{"compound": "BaNi2Cl6", "space_group": "Fd-3m, #227", "method": "r2SCAN+U", "computed minimum vertical gap between the valence and conduction bands [eV]": 2.78}